First-principles data

formula; space group; functional; mean intraband plasma frequency [eV]
CuAl8; I4/mmm; r²SCAN, from the Fermi surface; 9.66
Fe2PdGe; P4/mmm; r²SCAN, from the Fermi surface; 5.82
InTa2S4; R-3m; r²SCAN+rVV10, from the Fermi surface; 3.39
ThCoAl; C2/m; PBEsol, from the Fermi surface; 3.00